Simulation summary

At the HSE06@PBE level, RbPb2PBr2 in P-6m2 (+1% biaxial strain in the (0001) plane) shows a calculated band gap of 0.51 eV.

At the PET-OMAD-S (machine-learned potential) level, Nb<sub>2</sub>Zr<sub>3</sub>N<sub>5</sub> in R-3m, #166 shows a volume of 11.2 Å³/atom.

At the PBE level, WSiC<sub>2</sub> in P6<sub>3</sub>mc, #186 ((0001) biaxial strain, ε = -1.5%) shows a density of states within about 0.2 eV of the Fermi level of 0.481 states/eV per atom, an energy relative to the unstrained cell of 7.802 meV/atom and a mean in-plane stress, positive in tension of -7.216 GPa.

According to MS2, ordered In<sub>0.5</sub>Al<sub>0.5</sub>N in I-42d, #122 has a calculated band gap of 1.53 eV. When In0.5Al0.5N (alloy, wurtzite, P63mc) is measured, the optical gap is 2.56 eV (film, sputtered on sapphire, degenerate n-type 10^20-10^21 cm-3, Burstein-Moss shifted).